Zr4CuO2 [Cmcm], (001) surface, slab: large by DFT (r2SCAN) → adsorption energy of F by r2SCAN -3.298 eV
Ti4Cs2O9 [C2/m, #12], start: r²SCAN by GW (G0W0 from r2SCAN) → computed band gap 5.29 eV
TiS3 [P21/m, #11], orbitals: S Ti by r2SCAN+D4 → computed excess of a free layer's least direct gap over its band gap 0.00 eV, depth of a free layer's highest filled level below the vacuum's 5.57 eV, step in the vacuum level across a free layer 0.00 eV, computed excess of a free layer's band gap over the crystal's 0.04 eV, net moment of a free layer 0 μB per nm²
Y2Ge5 [Pmmn, #59] by the RPA on the rivals' mixture (on r2SCAN's orbitals) → energy above the rivals' mixture by the RPA 37 meV per atom
CdBe2Se3 [Fdd2] by HSE06 with spin-orbit coupling where it matters, averaged at 300 K, over all directions → mean hole mass in HSE06 0.63 mₑ
spinel In2ZnO4 by NEVPT2 → energy of Cr³⁺'s ⁴T2 band 2.078 eV, energy of Cr³⁺'s ⁴T1(F) band 3.09 eV
Th4AgSe3 [I4/mmm, #139] by r2SCAN+rVV10 → energy of formation -1.32 eV/atom
C40 TaSi2, (10-11) surface plane by DFT (r2SCAN) → surface energy 1.99 J/m2
3C-SiC [F-43m], Fe on Si's site by the study of a defect (r2SCAN, against HSE06's band edges) → defect's formation energy in mid-gap, under the growth that favours it 3.25 eV
Al2Fe8Si [C2/m, #12] by DFT (PBEsol) → net moment 0.00 μB/atom
Pb4SeCl6 [Cm, #8] by the study of doping limits (r2SCAN+rVV10, against HSE06's band edges) → n-type doping limit below the conduction-band bottom 1.03 eV, p-type doping limit above the valence-band top 1.35 eV
Y15FeO32 [Cm, #8] by DFT (r2SCAN) → shear modulus 52 GPa, Young's modulus 141 GPa
Sr3Si2As4 [C2/c, #15] by DFT (r2SCAN) → electronic permittivity by r2SCAN 8.35
YSc3O6 [P21/m], Mn on Sc's site by r2SCAN, against HSE06's band edges → defect's donor level, below the conduction-band bottom 2.00 eV, defect's acceptor level, above the valence-band top 2.82 eV, defect's deepest level, from the nearer band edge 2.00 eV
TaAl7Ag8O16 [P-3m1, #164] by DFT (r2SCAN) → bulk modulus 142 GPa
W4Nb5 [I4/mmm, #139], (001) surface plane by DFT (r2SCAN) → work function 3.86 eV